Calculated properties

r²SCAN+rVV10//rev-vdW-DF2 run on solid ZrBr4, molecular crystal, space group Pa-3, 8 formula units per primitive cell, hypothetical packing copied from the Ti analogue (remark: the same calculation in rev-vdW-DF2 missed its lab check on differences between like compounds; melting and decomposition are ignored; may be wrong, to judge by measurements; the real compound may be bridged, and far less volatile) finished: log10 of the -50 °C saturation vapor pressure in Pa = -0.1, log10 of the 0 °C saturation vapor pressure in Pa = 2.4, log10 of the 25 °C saturation vapor pressure in Pa = 3.3, log10 of the 50 °C saturation vapor pressure in Pa = 4.1, T_subl at p_sat = 1 Torr = 267 K
PBE0-D3(BJ)//ωB97X-D3(BJ) run on gas-phase dissociative ionization e⁻ + IrCp(CO)(NMe3) → IrCp(NMe3) + CO⁺ + 2 e⁻ (remark: not checked against measurements) finished: thermodynamic threshold energy at 0 K = 17.01 eV
rev-vdW-DF2 run on SiCl on the Ni/Si-terminated NiSi(111) surface at an initial Si adatom coverage of 13.0 nm⁻², A = 1.16 nm² (remark: this method missed its lab check on clean surfaces) finished: formation energy taking SiH4(g), HCl(g) and H2(g) as reference states = -1.14 eV, shift in adsorption energy vs. the clean surface (positive if weaker) = 0.74 eV
rev-vdW-DF2 run on NiO (R-3m) (remark: not checked against measurements; open d shells are described poorly without a U) finished: enthalpy of formation at 298 K from solid Ni and O2 gas at 1 bar (harmonic approximation) = -0.747 eV/atom
r2SCAN run on amorphous GaZnO_x (Ga/Zn = 5/1), O atom (bonded to 3 Ga and 1 Zn; 2.59 Å from the defect) at an O vacancy holding one H (charge -1; as H on metal; the missing O was bonded to 3 Ga; nearest metals Ga at 1.5 Å, Ga at 1.7 Å, Ga at 2.1 Å, Ga at 3.2 Å and Ga at 3.4 Å) (remark: such values missed their lab check; a learned potential made the glass; metals trap two of the electrons, and in HSE06 such forms are almost never as stable as charge +1) finished: ¹⁷O NMR quadrupolar coupling parameter C_Q = 1.38 MHz, ηQ = 0.63
r2SCAN run on Ru at the Cu(111)/TaN(0001) coincidence interface with N-terminated WC-type TaN, one solute atom per 0.66 nm², with TaN strained -0.6% and -0.6% to fit a 4:3 surface-cell match at 30° rotation (remark: this method missed its lab check; an idealized interface, with no sites tried inside the TaN; the fracture surfaces are metastable) finished: solute-induced change in the work of separation per solute atom in the Rice-Wang model, solute on the Cu side after fracture (negative = embrittling) = 0.40 eV, change in work of separation per unit area (solute on the Cu fracture surface) = 0.10 J/m^2
r2SCAN run on H interstitial in low-density amorphous InGaZnO4 (4.75 g/cm³), defect charge -1, hydroxyl bridging Ga and Zn via its O, with bonds of 1.85 and 1.93 Å respectively, H to next O 1.55 Å (remark: a learned potential made the glass; this method's wavenumbers just missed their lab check) finished: O-H stretching vibration wavenumber without anharmonic correction = 2757 cm^-1, oxygen–hydrogen bond length = 1.014 Å, q_Bader(H) = 0.64 e
LAK run on YPd (Cmcm), crystal structure from r2SCAN, cell edges a, c, b in order of increasing length finished: specific Sharvin conductance, (001) plane = 0.742 ×10¹⁵ S/m², specific Sharvin conductance, (100) plane = 0.577 ×10¹⁵ S/m², specific Sharvin conductance, (010) plane = 0.397 ×10¹⁵ S/m², specific Sharvin conductance, (110) plane = 0.577 ×10¹⁵ S/m², specific Sharvin conductance, (101) plane = 0.690 ×10¹⁵ S/m², specific Sharvin conductance, (011) plane = 0.697 ×10¹⁵ S/m²
harmonic transition-state theory on RPBE//rev-vdW-DF2 run on reaction CO* → C* + O* on N-terminated ε-TaN(10-11) finished: log10 of the forward rate constant in s⁻¹ at 200 °C = 5.1, log10 of the forward rate constant in s⁻¹ at 300 °C = 6.5, log10 of the forward rate constant in s⁻¹ at 400 °C = 7.5, log10 kb (s⁻¹ per site, unit coverages) at 300 °C = -6.1, log₁₀ of the surface reaction probability per collision from the gas phase at 300 °C = -0.4
optB88-vdW//PBE0-D3(BJ) run on gas-phase reaction Al(EtCp)(CH3)2 → Al(EtCp) + C2H6 (remark: not checked against measurements) finished: ΔH_rxn at 298 K = 44.1 kJ mol⁻¹
DD-RSH-CAM run on anatase TiO2 (I41/amd), H incorporated on the O sublattice finished: distance between H and its nearest neighbor Ti in the +1 charge state = 2.05 Å, displacement of H from the lattice site in charge state +1 = 0.07 Å
HSE06 on r²SCAN geometries run on amorphous In-Ga-Zn oxide (In:Ga:Zn = 4:1:1), O atom (bonded to 2 Ga and 1 Zn; 2.48 Å from the defect) at an O vacancy holding one H (charge -1; as H on metal; the missing O was bonded to 1 In and 2 Ga; nearest metals Zn at 1.7 Å, In at 1.8 Å, In at 2.3 Å, In at 2.4 Å and Ga at 3.5 Å) (remark: such values missed their lab check; a learned potential made the glass; metals trap two of the electrons, and in HSE06 such forms are almost never as stable as charge +1) finished: ¹⁷O NMR quadrupolar coupling parameter C_Q = 5.71 MHz